Calculated properties

We ran HSE06 on r2SCAN geometries on an H atom (neighbours Ga at 1.62 Å (which has 3 O), Ga at 1.88 Å (3 O); nearest O at 2.63 and 2.64 Å; H at 2.26 Å) at an O vacancy holding two H (charge 0; as two H on metals; the missing O was bonded to 2 Ga and 1 Zn; nearest metals Ga at 1.7 Å, Ga at 1.9 Å, Zn at 2.0 Å, Zn at 3.8 Å and In at 3.9 Å) in amorphous InGaZnO4 (remark: such values missed their lab check, which had only other elements; a learned potential made the glass) and found that its nuclear quadrupole coupling constant C_Q of ²H is 0.074 MHz and its electric field gradient asymmetry parameter is 0.26.